Computed values

Compound	Case	Method	Remark	Result
pair of neutral Cl and Nb atoms in vacuum	lowest-energy state found, separate α and β spatial orbitals	scalar-relativistic r2SCAN	-	number of spin-up minus spin-down electrons with the atoms 0.25 Å apart 2; number of spin-up minus spin-down electrons with the atoms 0.3 Å apart 2; number of spin-up minus spin-down electrons with the atoms 0.35 Å apart 4; number of spin-up minus spin-down electrons with the atoms 0.4 Å apart 0.00; number of spin-up minus spin-down electrons with the atoms 0.45 Å apart 0.00; number of spin-up minus spin-down electrons with the atoms 0.5 Å apart 0.00
an isolated pair of neutral Be and Bi atoms	lowest electronic state found, spin-unrestricted	scalar-relativistic r2SCAN	-	number of spin-up minus spin-down electrons with the atoms 1.6 Å apart 1; number of spin-up minus spin-down electrons with the atoms 1.8 Å apart 1; number of spin-up minus spin-down electrons with the atoms 2 Å apart 1; number of spin-up minus spin-down electrons with the atoms 2.2 Å apart 3
pair of neutral F and Mo atoms in vacuum	lowest-energy state found, separate α and β spatial orbitals	scalar-relativistic Hartree-Fock	unlike r2SCAN's	number of spin-up minus spin-down electrons with the atoms 1.3 Å apart 5
pair of neutral Si and Ge atoms in vacuum	lowest-energy state found, separate α and β spatial orbitals	scalar-relativistic LDA	unlike r2SCAN's	number of spin-up minus spin-down electrons with the atoms 1.8 Å apart 0.00
an isolated pair of neutral Te and Xe atoms	lowest electronic state found, spin-unrestricted	scalar-relativistic Hartree-Fock	unlike r2SCAN's	number of spin-up minus spin-down electrons with the atoms 0.4 Å apart 4; number of spin-up minus spin-down electrons with the atoms 0.6 Å apart 2; number of spin-up minus spin-down electrons with the atoms 2.8 Å apart 2
pair of neutral Al and Tc atoms in vacuum	lowest-energy state found, separate α and β spatial orbitals	scalar-relativistic ωB97M-V	unlike r2SCAN's	number of spin-up minus spin-down electrons with the atoms 0.2 Å apart 0.00; number of spin-up minus spin-down electrons with the atoms 0.25 Å apart 0.00; number of spin-up minus spin-down electrons with the atoms 0.3 Å apart 0.00; number of spin-up minus spin-down electrons with the atoms 0.35 Å apart 0.00; number of spin-up minus spin-down electrons with the atoms 1.2 Å apart 0.00; number of spin-up minus spin-down electrons with the atoms 1.5 Å apart 2
pair of neutral Si and P atoms in vacuum	lowest-energy state found, separate α and β spatial orbitals	scalar-relativistic r2SCAN	-	number of spin-up minus spin-down electrons with the atoms 1.6 Å apart 1; number of spin-up minus spin-down electrons with the atoms 1.8 Å apart 1
pair of neutral Sb and Ta atoms in vacuum	lowest-energy state found, separate α and β spatial orbitals	scalar-relativistic r2SCAN	-	number of spin-up minus spin-down electrons with the atoms 2.2 Å apart 2; number of spin-up minus spin-down electrons with the atoms 2.4 Å apart 2
pair of neutral Ne and Sn atoms in vacuum	lowest-energy state found, separate α and β spatial orbitals	scalar-relativistic r2SCAN	-	number of spin-up minus spin-down electrons with the atoms 1.1 Å apart 2; number of spin-up minus spin-down electrons with the atoms 1.2 Å apart 2; number of spin-up minus spin-down electrons with the atoms 1.3 Å apart 2; number of spin-up minus spin-down electrons with the atoms 1.4 Å apart 2; number of spin-up minus spin-down electrons with the atoms 1.5 Å apart 2; number of spin-up minus spin-down electrons with the atoms 1.6 Å apart 2
pair of neutral Ar and Sb atoms in vacuum	lowest-energy state found, separate α and β spatial orbitals	scalar-relativistic r2SCAN	-	number of spin-up minus spin-down electrons with the atoms 0.25 Å apart 1; number of spin-up minus spin-down electrons with the atoms 0.3 Å apart 1; number of spin-up minus spin-down electrons with the atoms 0.35 Å apart 1; number of spin-up minus spin-down electrons with the atoms 0.4 Å apart 1; number of spin-up minus spin-down electrons with the atoms 0.45 Å apart 1; number of spin-up minus spin-down electrons with the atoms 0.5 Å apart 3
pair of neutral Ar and Hf atoms in vacuum	lowest-energy state found, separate α and β spatial orbitals	scalar-relativistic MP2	unlike r2SCAN's	number of spin-up minus spin-down electrons with the atoms 1 Å apart 0.00; number of spin-up minus spin-down electrons with the atoms 1.2 Å apart 2; number of spin-up minus spin-down electrons with the atoms 1.3 Å apart 2; number of spin-up minus spin-down electrons with the atoms 1.4 Å apart 2; number of spin-up minus spin-down electrons with the atoms 1.5 Å apart 2
pair of neutral Ni and W atoms in vacuum	lowest-energy state found, separate α and β spatial orbitals	scalar-relativistic Hartree-Fock	unlike r2SCAN's	number of spin-up minus spin-down electrons with the atoms 0.7 Å apart 6
an isolated pair of neutral Sc and I atoms	lowest electronic state found, spin-unrestricted	scalar-relativistic LDA	unlike r2SCAN's	number of spin-up minus spin-down electrons with the atoms 1.2 Å apart 2; number of spin-up minus spin-down electrons with the atoms 1.5 Å apart 0.00; number of spin-up minus spin-down electrons with the atoms 1.6 Å apart 0.00; number of spin-up minus spin-down electrons with the atoms 2.2 Å apart 0.00; number of spin-up minus spin-down electrons with the atoms 2.4 Å apart 0.00
pair of neutral Pd and Ba atoms in vacuum	lowest-energy state found, separate α and β spatial orbitals	scalar-relativistic ωB97M-V	unlike r2SCAN's	number of spin-up minus spin-down electrons with the atoms 0.7 Å apart 4
pair of neutral V and Au atoms in vacuum	lowest-energy state found, separate α and β spatial orbitals	scalar-relativistic r2SCAN	-	number of spin-up minus spin-down electrons with the atoms 0.3 Å apart 2; number of spin-up minus spin-down electrons with the atoms 0.35 Å apart 2; number of spin-up minus spin-down electrons with the atoms 0.4 Å apart 2; number of spin-up minus spin-down electrons with the atoms 0.45 Å apart 2; number of spin-up minus spin-down electrons with the atoms 0.5 Å apart 2; number of spin-up minus spin-down electrons with the atoms 0.6 Å apart 4
an isolated pair of neutral Rb and Tc atoms	lowest electronic state found, spin-unrestricted	scalar-relativistic r2SCAN	-	number of spin-up minus spin-down electrons with the atoms 0.9 Å apart 0.00; number of spin-up minus spin-down electrons with the atoms 1 Å apart 0.00; number of spin-up minus spin-down electrons with the atoms 1.1 Å apart 2; number of spin-up minus spin-down electrons with the atoms 1.2 Å apart 2; number of spin-up minus spin-down electrons with the atoms 1.3 Å apart 2; number of spin-up minus spin-down electrons with the atoms 1.4 Å apart 2